Calculated properties

compound, functional, remark, 0 K thermochemical limit for the reaction [eV]
the gas-phase dissociative ionization e⁻ + Hf(OEt)3 → Hf(OEt)2 + OEt⁺ (rearranged) + 2 e⁻, r²SCAN-D4//ωB97X-D3(BJ), not checked against measurements, 11.58